| Crystal | Space group | Case | Functional | Remark | Result |
|---|---|---|---|---|---|
| bare W(110) | - | surface W atom (bonded to 10 W, and to O and C of the adsorbate; level with the adsorbate-free surface's top heavy atom; one of 3 alike) beside the adsorbed product of the step Mo(CO)6 → Mo(CO)5* + CO*, coverage 0.88 per nm² | RPBE ΔSCF on r2SCAN+rVV10 geometries | its lab check passed, but had no case like this; the product may have lower forms | W 4f7/2 core-electron binding energy (CEBE) from EF on a scale anchored to one measured line 31.43 eV; binding energy offset of the tungsten 4f7/2 photoemission peak from the substrate's own peak 0.04 eV |
| single copper adatom at a close-packed step of Mo(110) | - | - | RPBE | the same calculation in r2SCAN+rVV10 missed its lab check on barriers | upper-terrace diffusion barrier (hopping) 0.200 eV; edge-diffusion activation barrier at the lower step edge (hop mechanism) 0.296 eV; hopping barrier for interlayer transport down the step, measured from the upper-edge site 0.410 eV; Schwoebel barrier for hopping over the step edge (descent saddle less terrace saddle) 0.288 eV; step-descent barrier by exchange, from the upper step edge 1.025 eV; additional step-edge barrier for exchange descent, taken as descent saddle energy minus terrace saddle energy 0.903 eV |
| AlN(0001) with 0.75 ML NH2 + 0.25 ML NH3 on the surface Al atoms | - | reaction Hacac → C5H7O2* + H* (Hacac = acetylacetone (enol)), cell footprint 1.00 nm² | HSE06-D3(BJ)//r2SCAN+rVV10 | r2SCAN+rVV10 missed its lab check on barriers; from a constrained structure, not a true saddle; the polar slab has an unscreened field | activation energy Ea referenced to the adsorbed state 0.57 eV; apparent barrier (transition state vs. separated reactants) 0.00 eV |
| MgO | Fm-3m | Co on Mg's site, in its lowest form at each charge | HSE06 | the supercell may bias an open shell's anisotropy; a doubtful electronic state; not checked against measurements | thermodynamic transition level ε(0/-1) relative to the valence band maximum at a hydrostatic volumetric strain of -1.5% 5.116 eV; thermodynamic transition level ε(0/-1) relative to the valence band maximum at a hydrostatic volumetric strain of +1.5% 5.029 eV; (0/-1) charge transition level above the VBM at -2% biaxial strain in the (001) plane 5.096 eV; (0/-1) charge transition level above the VBM at +2% biaxial strain in the (001) plane 4.961 eV; defect level E(0/-1) − Ev, uniaxially stressed along [110] to -1% strain 5.057 eV; defect level E(0/-1) − Ev, uniaxially stressed along [110] to +1% strain 5.008 eV |
| OH-terminated a-SiO2, 4.1 OH/nm² | - | etch step (*O)Si(OH)3 + H2O(g) → *OH + Si(OH)4(g) (H2O breaking the last Si-O back bond, with a neighbouring group of the surface as the proton's relay; once the site has reacted with 1 H2O), initial d(Si–O) = 1.61, 1.62, 1.63, 1.64 Å at one Si site, 1.45 nm² supercell | r2SCAN+rVV10 | one patch of a glass that a learned potential made; one site of one small amorphous model; the surface is metastable, as it has a lower form | r(Si-O) at the TS, bond formed 1.78 angstrom; O-H distance at the transition state (a bond that the reaction forms, shorter of two) 1.09 Å; O-H distance at the transition state (a bond that the reaction forms, longer of two) 1.31 Å; r‡(O-H), shorter of two cleaved bonds 1.10 angstrom; O-H distance at the transition state, a bond that the reaction breaks, longer of two 1.36 angstrom; Si-O separation at the saddle point (bond broken in the reaction) 2.13 angstrom |
| non-crystalline In–Ga–Zn oxide with [In]:[Ga]:[Zn] = 3:1:2 | - | In atom (bonded to 5 O; 3.98 Å from the defect) at an O vacancy (charge +2; the missing O was bonded to 2 In and 1 Zn; nearest metals Zn at 2.0 Å, In at 2.3 Å, In at 2.6 Å, Ga at 3.2 Å and Zn at 3.3 Å) | r²SCAN | not checked against measurements; a learned potential made the glass; without the cell's charged background, about 0.2 eV higher per unit of positive charge; with the core hole its sign may differ | initial-state In 1s core-level binding energy shift relative to the In average in the defect-free film 0.03 eV; initial-state In 1s core-level shift (CLS) from the same atom's binding energy in the pristine structure 0.26 eV |
| non-crystalline In–Ga–Zn oxide with [In]:[Ga]:[Zn] = 1:1:4 | - | O atom (bonded to 2 In and 2 Zn; 3.56 Å from the defect) at interstitial H (charge -1; as a hydroxyl; nearest metals Ga at 2.5 Å, Zn at 2.7 Å, In at 2.8 Å, Ga at 3.4 Å and Zn at 3.6 Å) | r²SCAN | not checked against measurements; a learned potential made the glass; metals trap two of the electrons, and in HSE06 such forms are almost never as stable as charge +1; includes a lasting rearrangement of the glass; without the cell's charged background, about 0.2 eV higher per unit of positive charge; with the core hole its sign may differ | initial-state O 1s core-level binding energy shift relative to the O average in the defect-free film 0.25 eV; initial-state O 1s core-level shift (CLS) from the same atom's binding energy in the pristine structure 0.14 eV |
| SiHOC(CH3)(CHC(CH3)(O)) adsorbed on Ru(10-15) | - | - | rev-vdW-DF2 | a bond is so stretched that an adsorbate may be little more than its pieces; some starts fell apart, so it may be short-lived | q_Bader(ads) -0.44 e; ΔΦ upon adsorption (1 adsorbate per 1.35 nm²) -0.26 eV; maximum harmonic vibrational wavenumber of the adsorbate 3030 1/cm |
| MoP2 (molybdenum diphosphide) | Cmc21, No. 36 | after r2SCAN structural relaxation, unit cell with a < c < b | r2SCAN with spin–orbit coupling | - | ρλ along the a axis at constant λ 44.0 ×10⁻¹⁶ Ω m²; resistivity–mean free path product for transport along b, constant-λ approximation 91.7 ×10⁻¹⁶ Ω m²; c-axis ρ₀λ figure of merit in the constant-mean-free-path approximation 34.9 ×10⁻¹⁶ Ω m²; ρλ (constant λ, from direction-averaged σ) 48.1 ×10⁻¹⁶ Ω m² |
| amorphous In-Zn-O with In:Zn = 1:1 | - | O atom (neighbours Zn at 1.92 Å (which has 4 O), Zn at 2.09 Å (4 O), In at 2.25 Å (6 O), In at 2.36 Å (6 O)), pristine, quenched model 1, 1 eV broadening, energies calibrated against the measured ZnO peak | r2SCAN with a full core hole | not checked against measurements; a learned potential made the glass | O K-edge σ_abs at peak 1 of 3 1.07 Mb; O K-edge absorption cross section at the 2nd of 3 peaks 0.67 Mb; σ_abs at the 3rd of 3 O K-edge peaks 0.40 Mb |
| ZrO2 in the tetragonal P42/nmc structure with Ga replacing 12.5% of the cations, charge-balanced by vacancies on 3.12% of the O sites | - | fully relaxed, single Zr28Ga4O62 SQS | r2SCAN+rVV10 | the tetragonal cell is distorted, and is tetragonal only on average | cell volume normalised by the number of cation sites 33.25 Å^3 |
| Hf2Ni2Sn | P42/mnm | r2SCAN structure | PBEsol + Boltzmann transport with a constant relaxation time | the same calculation in r2SCAN missed its lab check on Hall coefficients for a constant mean free path; the mean Hall coefficient's sign depends on the scattering that is assumed | initial slope dρ_H/dB of the ordinary Hall resistivity for B ∥ a at 295 K (negative if electron-like) 0.734 ×10⁻¹⁰ m³/C; low-field ordinary Hall coefficient RH at 295 K for B ∥ c 9.23 ×10⁻¹⁰ m³/C; direction-averaged ordinary low-field Hall coefficient RH at 295 K (negative for electrons) 3.56 ×10⁻¹⁰ m³/C |